PBEsol+SOC + Landauer transport run on Ag at the Σ3 (111)[1-10] STGB of W (bcc), substituting for W, 5.75 solute atoms per nm² (remark: the same calculation in r2SCAN missed its lab check on pure metals' clean boundaries; may not be converged) finished: specific resistance added to the clean boundary's = 0.45 fΩ m², specific resistance = 1.90 fΩ m², mean electron reflection probability = 60.1 %, Landauer conductance per area = 0.3169 ×10¹⁵ S/m²
PBEsol + Landauer transport run on Mg solutes at the symmetric Σ11 (113)[1-10] tilt boundary in fcc Rh, substituting for Rh, 8.35 solute atoms per nm² (remark: the same calculation in r2SCAN missed its lab check on pure metals' clean boundaries; may not be converged) finished: specific resistance added to the clean boundary's = 0.505 fΩ m², specific resistance = 0.706 fΩ m², mean electron reflection probability = 62.3 %, Landauer conductance per area = 0.8831 ×10¹⁵ S/m²
PBEsol+SOC + Landauer transport run on Mg-doped Σ5 (310)[001] symmetric tilt grain boundary in fcc Ir, substituting for Ir, 1.07 solute atoms per nm² (remark: the same calculation in r2SCAN missed its lab check on pure metals' clean boundaries; may not be converged) finished: specific resistance added to the clean boundary's = -0.031 fΩ m², specific resistance = 0.794 fΩ m², mean electron reflection probability = 60.8 %, Landauer conductance per area = 0.7653 ×10¹⁵ S/m²